Simulation summary

With DFT (r2SCAN), we obtain for PtPdFe₂ (#123) an E_form of -0.24 eV/atom.